First-principles data

- silicon vacancy (V_Si) in the vicinity of the Si(001)-Si₃N₄ interface, at a depth of 3.8 Å in the Si from interface 1, site bound to 4 Si, Fermi energy at the Si valence band edge, Si as reference state: HSE06 (remark: one site in one model; the defect moves or rebonds away from this site; includes a wider rearrangement of the stack; its rebonding leaves an atom further out short of a bond; not converged with the cell's size; not checked against measurements) ΔE_f, charge state -1 3.71 eV
- interstitial molecular O₂ in amorphous In-Ga-Zn-O with In:Ga:Zn of 1:1:2, at a site beside a void where it rests at charge 0 as a triplet O2 molecule, with O bonded to Zn at 2.38 Å, Zn at 2.41 Å, and O bonded to no metal, Fermi level at the conduction band minimum, against O2 gas: HSE06 (remark: a learned potential made the glass; not checked against measurements, and a related check on crystals missed; without dispersion; one site in one model) ΔE_f (charge 0) 1.80 eV, ΔE_f (charge -1) 1.18 eV, ΔE_f (charge -2) 0.41 eV
- adsorbed CHCH(CH)O on Ir(100): rev-vdW-DF2 (remark: this method missed its lab check) ΔE_f (vs. CH₄(g), H₂O(g), H₂(g)) 2.96 eV
- interstitial H in amorphous Al-Sn-Zn oxide (Al:Sn:Zn = 1:2:4), mean over 3 sites with 1 Sn around the site, Fermi level at the conduction band minimum, against ½H2: HSE06 (remark: a learned potential made the glass; not checked against measurements) q = -1 formation energy (hydride-only data for q = -1) 0.47 eV